Simulation summary

Compound & Space group & Method & Remark & Result \\
\hline
mercury cadmium sulfide (HgCd3S4) & #31 & HSE06 with spin–orbit coupling & - & intrinsic σ/τ along the a axis at 900 K 0.00011 ×10¹⁸ per Ω m s; intrinsic b-axis conductivity normalised by the relaxation time τ at 900 K 0.00011 ×10¹⁸ per Ω m s; σc/τ (undoped, 900 K) 0.00012 ×10¹⁸ per Ω m s \\
silver gold aluminum oxide (AgAuAl2O4) & #187 & r2SCAN with spin–orbit coupling & The undoped crystal's own electrons and holes change the coefficient by 10 μV/K or more up to 10¹⁸ per cm³ at 600 K and up to 10¹⁹ at 900 K, and the second set's often at heavier doping and lower temperature too. Those values hang on the gap, and on giving electrons and holes the same relaxation time. r2SCAN usually makes a gap too narrow. HSE06 gives these bands a gap of 1.36 eV & intrinsic σ/τ along the a axis at 300 K 1.6e-05 ×10¹⁸ per Ω m s; σc/τ (undoped, 300 K) 1.7e-05 ×10¹⁸ per Ω m s \\
mercury vanadium oxide (HgVO3) & #2 & r2SCAN with spin–orbit coupling & - & electrical conductivity per relaxation time σ/τ of the undoped material at 900 K 3e-05 ×10¹⁸ per Ω m s \\
Ba2GeP2 & P21/c & r2SCAN with spin–orbit coupling & The undoped crystal's own electrons and holes change the coefficient by 10 μV/K or more up to 10¹⁸ per cm³ at 600 K and up to 10¹⁹ at 900 K, and the second set's often at heavier doping and lower temperature too. Those values, of which some even have their sign reversed, hang on the gap, and on giving electrons and holes the same relaxation time. r2SCAN usually makes a gap too narrow. HSE06 gives these bands a gap of 0.94 eV & electrical conductivity per relaxation time σ/τ of the undoped material at 300 K 4.4e-06 ×10¹⁸ per Ω m s \\
K2NaBP2 & #12 & r2SCAN with spin–orbit coupling & - & electrical conductivity per relaxation time σ/τ of the undoped material at 900 K 1.6e-05 ×10¹⁸ per Ω m s \\
barium indium oxide (Ba8In8O19) & #8 & r2SCAN with spin–orbit coupling & The holes are so heavy that they may hop rather than move in bands, which the calculation assumes & electrical conductivity per relaxation time σ/τ of the undoped material at 900 K 9e-05 ×10¹⁸ per Ω m s \\
Sr6P3N & #148 & r2SCAN with spin–orbit coupling & The undoped crystal's own electrons and holes change the coefficient by 10 μV/K or more up to 10¹⁸ per cm³ at 900 K, and the second set's often at heavier doping and lower temperature too. Those values hang on the gap, and on giving electrons and holes the same relaxation time. r2SCAN usually makes a gap too narrow; The holes are so heavy that they may hop rather than move in bands, which the calculation assumes & electrical conductivity per relaxation time σ/τ of the undoped material at 600 K 0.00013 ×10¹⁸ per Ω m s \\
antimony sulfide (Sb2S3) & #12 & r2SCAN with spin–orbit coupling & The undoped crystal's own electrons and holes change the coefficient by 10 μV/K or more up to 10¹⁸ per cm³ at 900 K, and the second set's often at heavier doping and lower temperature too. Those values hang on the gap, and on giving electrons and holes the same relaxation time. r2SCAN usually makes a gap too narrow. HSE06 gives these bands a gap of 1.69 eV & undoped electrical conductivity over relaxation time along the best-conducting direction at 600 K 4.3e-05 ×10¹⁸ per Ω m s; σ2/τ (undoped, 600 K) 2.8e-05 ×10¹⁸ per Ω m s; undoped conductivity-to-relaxation-time ratio in the third most conductive principal direction at 600 K 2.5e-05 ×10¹⁸ per Ω m s \\
Zn5Te4Se & P3m1 & r2SCAN with spin–orbit coupling & The undoped crystal's own electrons and holes change the coefficient by 10 μV/K or more up to 10¹⁸ per cm³ at 900 K, and the second set's often at heavier doping and lower temperature too. Those values hang on the gap, and on giving electrons and holes the same relaxation time. r2SCAN usually makes a gap too narrow. HSE06 gives these bands a gap of 1.22 eV & σc/τ (undoped, 600 K) 0.00016 ×10¹⁸ per Ω m s; σc/τ (undoped, 900 K) 0.0025 ×10¹⁸ per Ω m s \\
AuSb2S2 & #11 & HSE06 with spin–orbit coupling & - & σ2/τ (undoped, 300 K) 67 ×10¹⁸ per Ω m s \\
cesium barium niobium oxide (CsBa2Nb3O10) & #123 & r2SCAN with spin–orbit coupling & - & electrical conductivity per relaxation time σ/τ of the undoped material at 900 K 8.4e-05 ×10¹⁸ per Ω m s \\
PrZn3P3 & P63/mmc & HSE06 & - & electrical conductivity per relaxation time σ/τ of the undoped material at 300 K 0.00039 ×10¹⁸ per Ω m s; electrical conductivity per relaxation time σ/τ of the undoped material at 600 K 0.091 ×10¹⁸ per Ω m s; electrical conductivity per relaxation time σ/τ of the undoped material at 900 K 0.71 ×10¹⁸ per Ω m s \\
Sc4OsCl4 & C2/c & r2SCAN with spin–orbit coupling & The undoped crystal's own electrons and holes change the coefficient by 10 μV/K or more up to 10¹⁸ per cm³ at 600 K and up to 10²⁰ at 900 K, and the second set's often at heavier doping and lower temperature too. Those values hang on the gap, and on giving electrons and holes the same relaxation time. r2SCAN usually makes a gap too narrow. HSE06 gives these bands a gap of 1.30 eV & undoped conductivity-to-relaxation-time ratio in the third most conductive principal direction at 900 K 0.037 ×10¹⁸ per Ω m s \\
Ag2CuSbS4 & #121 & HSE06 with spin–orbit coupling & - & intrinsic σ/τ along the a axis at 600 K 0.0062 ×10¹⁸ per Ω m s; intrinsic σ/τ along the a axis at 900 K 0.11 ×10¹⁸ per Ω m s; σc/τ (undoped, 600 K) 0.0046 ×10¹⁸ per Ω m s; σc/τ (undoped, 900 K) 0.079 ×10¹⁸ per Ω m s \\
alpha-germanium monotelluride & #160 & HSE06 with spin–orbit coupling & - & intrinsic σ/τ along the a axis at 300 K 2.9e-05 ×10¹⁸ per Ω m s; intrinsic σ/τ along the a axis at 600 K 0.033 ×10¹⁸ per Ω m s; intrinsic σ/τ along the a axis at 900 K 0.52 ×10¹⁸ per Ω m s; σc/τ (undoped, 300 K) 4.8e-05 ×10¹⁸ per Ω m s; σc/τ (undoped, 600 K) 0.039 ×10¹⁸ per Ω m s; σc/τ (undoped, 900 K) 0.49 ×10¹⁸ per Ω m s \\
zinc telluride (ZnTe) & #181 & HSE06 with spin–orbit coupling & - & intrinsic σ/τ along the a axis at 600 K 1.2e-05 ×10¹⁸ per Ω m s; σc/τ (undoped, 600 K) 3.8e-05 ×10¹⁸ per Ω m s \\
silver metagermanate (Ag2GeO3) & #19 & HSE06 with spin–orbit coupling & - & intrinsic σ/τ along the a axis at 600 K 2.8e-05 ×10¹⁸ per Ω m s; intrinsic b-axis conductivity normalised by the relaxation time τ at 600 K 2e-05 ×10¹⁸ per Ω m s; σc/τ (undoped, 600 K) 3.1e-05 ×10¹⁸ per Ω m s \\
lanthanum zirconium sulfide (La2ZrS5) & #62 & r2SCAN with spin–orbit coupling & - & intrinsic σ/τ along the a axis at 600 K 2.6e-06 ×10¹⁸ per Ω m s; intrinsic b-axis conductivity normalised by the relaxation time τ at 600 K 4.5e-06 ×10¹⁸ per Ω m s; σc/τ (undoped, 600 K) 4.5e-06 ×10¹⁸ per Ω m s \\
AgCu(BF4)2 & #164 & r2SCAN with spin–orbit coupling & The undoped crystal's own electrons and holes change the coefficient by 10 μV/K or more up to 10¹⁹ per cm³ at 600 K and up to 10²⁰ at 900 K, and the second set's often at heavier doping and lower temperature too. Those values, of which some even have their sign reversed, hang on the gap, and on giving electrons and holes the same relaxation time. r2SCAN usually makes a gap too narrow. HSE06 gives these bands a gap of 3.28 eV; The holes are so heavy that they may hop rather than move in bands, which the calculation assumes & intrinsic σ/τ along the a axis at 600 K 0.00064 ×10¹⁸ per Ω m s; σc/τ (undoped, 600 K) 0.00062 ×10¹⁸ per Ω m s \\
AsS2 & P21 & HSE06 with spin–orbit coupling & - & undoped electrical conductivity over relaxation time along the best-conducting direction at 900 K 4.3e-05 ×10¹⁸ per Ω m s; σ2/τ (undoped, 900 K) 9.8e-06 ×10¹⁸ per Ω m s; undoped conductivity-to-relaxation-time ratio in the third most conductive principal direction at 900 K 5.2e-06 ×10¹⁸ per Ω m s \\
HfS2 & P63/mmc & r2SCAN with spin–orbit coupling & The undoped crystal's own electrons and holes change the coefficient by 10 μV/K or more up to 10¹⁸ per cm³ at 900 K, and the second set's often at heavier doping and lower temperature too. Those values hang on the gap, and on giving electrons and holes the same relaxation time. r2SCAN usually makes a gap too narrow. HSE06 gives these bands a gap of 1.82 eV & electrical conductivity per relaxation time σ/τ of the undoped material at 600 K 3.9e-05 ×10¹⁸ per Ω m s \\
BaNi2S4 & P21/m & HSE06 with spin–orbit coupling & - & electrical conductivity per relaxation time σ/τ of the undoped material at 900 K 5.2e-05 ×10¹⁸ per Ω m s \\
monoclinic nickel diphosphide & - & HSE06 with spin–orbit coupling & - & undoped electrical conductivity over relaxation time along the best-conducting direction at 600 K 0.00038 ×10¹⁸ per Ω m s; undoped electrical conductivity over relaxation time along the best-conducting direction at 900 K 0.027 ×10¹⁸ per Ω m s; σ2/τ (undoped, 600 K) 0.00014 ×10¹⁸ per Ω m s; σ2/τ (undoped, 900 K) 0.0088 ×10¹⁸ per Ω m s; undoped conductivity-to-relaxation-time ratio in the third most conductive principal direction at 600 K 0.00013 ×10¹⁸ per Ω m s; undoped conductivity-to-relaxation-time ratio in the third most conductive principal direction at 900 K 0.0088 ×10¹⁸ per Ω m s \\
titanium platinum gallium antimonide (Ti2Pt2GaSb) & #122 & HSE06 with spin–orbit coupling & - & intrinsic σ/τ along the a axis at 600 K 2.8e-05 ×10¹⁸ per Ω m s; intrinsic σ/τ along the a axis at 900 K 0.0039 ×10¹⁸ per Ω m s; σc/τ (undoped, 600 K) 2.4e-05 ×10¹⁸ per Ω m s; σc/τ (undoped, 900 K) 0.0030 ×10¹⁸ per Ω m s \\